Computed values

aluminium arsenide, (110) slab, 6.0 Å thick layer by WC → theoretical smallest direct gap 0.491 eV [measured: bulk AlAs (F-43m): smallest direct gap = 3.13 eV]
nickeline (nickel monoarsenide) (P6₃/mmc), (112̄0) slab, 7.2 Å thick layer by DFT (LDA) → work function 5.2 eV
aluminium, (001) slab, 14.1 Å thick layer by DFT-PBEsol → density of states within about 0.2 eV of the Fermi level 0.449 states/eV per atom
indium monophosphide, neutral P_In defect, In-rich limit, 32-atom supercell by DFT-PBE → formation energy 2.8 eV
GeSnC2 (R3m), (11-20) surface, 5.1 Å film by DFT-PBE → work function 4.4 eV
GaBAsSb (R3m), neutral Sb-on-Ga antisite, 28-atom cell, from the pure elements by DFT-PBEsol → formation energy 2.6 eV
Ga₂SeS, neutral V_S defect in a sheet, 32-site supercell by DFT-PBE → electron affinity 4.6 eV
MoO2 (Fd-3m), (001) surface, 6.1 Å film by DFT-PBEsol → surface energy 0.3 J/m²